Simulation summary

CdHgI4 [C2/m] | RPBE | electron effective mass: 0.47 m_0
In5Al3P4As4 [Cm] | PBE+D3(BJ) | electron effective mass: 0.07 m_0
In4TeSe2S [Cm] | DFT-PBE | electron effective mass: 0.50 m_0
Sn4S7Se [P3m1] | DFT (LDA) | electron effective mass: 0.35 m_0
SnOS [P213] | DFT-PBEsol (remark: doubtful: the gap is so narrow that the bands may be inverted) | electron effective mass: 0.07 m_0
InSc2BN4 [P3m1] | DFT-PBE | electron effective mass: 0.30 m_0
In2Al3P3As2 [R3m] | SCAN | electron effective mass: 0.36 m_0
Sn2S3Se [Ima2], +2% (001) biaxial strain | GLLB-SC | electron effective mass: 0.42 m_0
Ga8PAs6Sb [Pmm2] | DFT-PBE | electron effective mass: 0.03 m_0
yttrium orthoniobate (YNbO4) [P-4m2], P = 8 GPa | DFT-PBEsol (remark: doubtful) | electron effective mass: 0.58 m_0
scandium orthotantalate (ScTaO4) [Cmc21] | DFT-PBEsol | electron effective mass: 2.03 m_0
GeSi15 [P3m1], +2.4% shear deformation between [0001] and [11-20] | GFN1-xTB (tight binding) (remark: doubtful: the gap is so narrow that the bands may be inverted) | electron effective mass: 0.33 m_0